Calculated properties

PBEsol gives Al3 B1 N4 [Cm] (remark: doubtful: the cell and its end members may not have kept one structure) a mixing energy relative to AlN and BN in the P63mc structure of 233.4 meV/atom.